Simulation summary

We ran DFT (PBEsol) on a (110)-oriented slab of MnTlCs2Cl6 (about 8 Å thick (on the ordered crystal's own axes)) and found that its calculated band gap E_g is 0.16 eV.
When a (010) slab of NiScLaS3 [P21/m] (7.5 Å film) is calculated with r2SCAN meta-GGA, the surface energy σ is 0.95 J/m².
We ran r2SCAN meta-GGA on NbFeGe [Pnma] and found that its density of states within about 0.4 eV of the Fermi energy is 0.681 states/eV per atom.
We ran SevenNet-l3i5 (machine-learned potential) on Hf2TaNbGe2 [Immm] and found that its G_Hill is 47.16 GPa, its modulus of elasticity (Hill average) is 128.0 GPa, its Poisson's ratio from the Hill-averaged bulk and shear moduli is 0.357, its aggregate compressional wave velocity V_P is 4.246 km/s, its transverse acoustic velocity v_T in polycrystalline form is 2.004 km/s and its Debye temperature derived from elastic moduli is 254.8 K.
We ran r2SCAN meta-GGA on a (101) slab of AuNb8 [I4/mmm] (9.5 Å film) and found that its density of states within about 0.2 eV of the Fermi energy is 1.064 states/eV per atom.
When a (11-20) slab of PdIrBaO6 [P312] (10.5 Å film) is calculated with r2SCAN meta-GGA, the net magnetization is 0.03 μ_B/atom.
We ran HSE06 hybrid DFT on MgHf2C [R-3m] and found that its calculated band gap E_g is 0.00 eV.
We ran DFT (PBEsol) on a cadmium atom occupying an aluminum lattice site (CdAl) (site 1 of 3) in Al5Ru6Ti [C2/m] (1 in 15) and found that its energy of substitution is 2.85 eV.
We ran HSE06 hybrid DFT on the (11-20) surface of Pb2STe [R3m] (8.5 Å film) and found that its average nearest-neighbor distance is 2.809 Å, its slab thickness between the outermost nuclei is 6.834 Å and its minimum distance between any two atoms is 2.622 Å.
We ran MS-B86bl on a barium atom occupying a potassium lattice site (BaK) in AuKBr6 [P-1] (1 in 4) (remark: doubtful: it includes the strain energy of another functional's geometry) and found that its energy of substitution is -1.98 eV.
We ran r2SCAN meta-GGA on a (11-20) slab of AgAuPt2Sc4 [R-3m] (4.7 Å film) and found that its calculated band gap E_g is 0.00 eV.
We ran HSE03 on a (10-10) slab of Al6Ga2Co [P-62m] (17.8 Å film) and found that its WF is 4.28 eV.
We ran r2SCAN+D3(BJ) on a lead atom occupying a gallium lattice site (PbGa) (site 2 of 4) in delta-GaSe [P63mc] (1 in 24) and found that its calculated energy gap between occupied and unoccupied states is 0.000 eV.
We ran r2SCAN meta-GGA on CaTiIrGa [F-43m] and found that its directionally averaged hole effective mass (harmonic mean) is 0.939 m_e, its G_Hill is 49.99 GPa, its modulus of elasticity (Hill average) is 133.3 GPa, its c11 is 189.3 GPa, its c12 is 105.3 GPa and its c44 is 56.15 GPa.
When a (100) slab of Sn4In2NiSc2 [Cmmm] (6.3 Å film) is calculated with HISS, the WF is 4.18 eV.
We ran DFT (PBEsol) on a neutral Mg-on-Sc antisite (site 1 of 3) in MgSc5Pt4 [P4/mmm] (40-atom cell, from the pure elements) and found that its energy of formation is 0.57 eV.
We ran HSE06 hybrid DFT on Al5Zn2Ta [C2/m] and found that its E_form is -0.10 eV/atom.
We ran r2SCAN meta-GGA on the (001) surface of PdNi2P [Cmcm] (9.7 Å film) and found that its surface energy σ is 2.03 J/m².
We ran HSE06 hybrid DFT on the (100) surface of CeCoGe3 [I4mm] (10.6 Å film) (remark: doubtful: it includes the strain energy of another functional's geometry) and found that its surface energy σ is 1.11 J/m².
When a (110) slab of Ba2CdAsBi [Cmc21] (4.6 Å film) is calculated with DFT (PBEsol), the electron affinity is 2.08 eV.
When a nanosheet of alpha-As (1 layer) is calculated with rVV10, the ionization potential (IP) is 5.47 eV.
We ran HLE16 on W substituting for In in chalcopyrite CuInS2 [I-42d] (1 in 10) and found that its M_tot per cell is 1 Bohr magnetons and its max. atomic spin moment m_s is 0.956 Bohr magnetons.
When a neutral Y-on-In antisite in Y3Pd2In3 [P31m] (24-atom cell) is calculated with HSE06 hybrid DFT, the density of states within about 0.4 eV of the Fermi energy is 0.472 states/eV per atom.
When a (11-20) slab of TiCuGe [P63mc] (4.1 Å film) is calculated with DFT (PBEsol), the WF is 4.46 eV.